First-principles data

According to PBEsol, BaPt2Sb2 (space group I4/mmm) has a formation energy per atom of -0.72 eV per atom.